DFT results

compound	symmetry	case	theory	ΔE_sub [eV]
Si2C	I-4m2	Ga(Si) (next to 4 C), 1 out of 20	r²SCAN	0.0
Pd3AuSn2Sb6	R-3	Ag(Pd), 1 out of 6	HSE06	1.7